Simulation summary

Crystal; Symmetry; Functional; Mean atomic volume [Å³/atom]
Na₆Li₂MnO₆; #148; r2SCAN; 11.2
Al₁₆O₂₃; #5; r2SCAN+rVV10; 8.6